Computed values

[r2SCAN meta-GGA] rhodium trifluoride (RhF3) (Fd-3m, #227): electronic dielectric constant = 3.71, ionic dielectric constant = 0.92, refractive index (RI) = 1.93, optical anisotropy Δn = 0.000, sub-bandgap reflectance = 0.100, electronic polarizability = 7.67 Å³ per formula unit
[r2SCAN meta-GGA] MgBeS2 (magnesium beryllium sulfide) (Cm, #8), at 300 kelvin: third- to second-order force ratio F_3/F_2 in percent at classical thermal displacements = 18, 4ph percentage of the scattering rate of heat-carrying modes = 6, wave-like tunneling share of κ_L in percent = 1
[r2SCAN meta-GGA] YMgInS4 (yttrium magnesium indium sulfide) (Imma, #74), at 600 kelvin: a-axis κ_ph within one 100 nm crystallite = 2.0 W/m-K, phonon thermal conductivity in the b direction inside one 100 nm grain = 2.1 W/m-K, lattice thermal conductivity along the c axis within a single 100 nm grain = 1.7 W/m-K
[r2SCAN meta-GGA] Sr6Sc2Al4O15 (strontium scandium aluminum oxide) (C2, #5): vibrational free energy at 50 K = 65 meV per atom, vibrational free energy at 100 K = 64 meV per atom, vibrational free energy at 200 K = 53 meV per atom, vibrational free energy at 298 K = 35 meV per atom, vibrational free energy at 600 K = -56 meV per atom, vibrational free energy at 1000 K = -232 meV per atom